CaVZnF$_{6}$ (space group No. 149), under biaxial strain of +1.2% in the (0001) plane by MACE-MPA-0 (machine-learned potential) => E$_{strained}$ − E$_{unstrained}$ 1.113 meV/atom, mean in-plane normal stress in the tension-positive convention 1.089 GPa